## Cs₂SrSnGeSe₄ (No. 8)
SevenNet-0 (machine-learned potential) results
highest zone-centre vibration of the computed cell: 202.5 cm⁻¹
energy of mixing from Cs2SrSn2Se4 and Cs2SrGe2Se4 in the C2/m structure: 2.446 meV/atom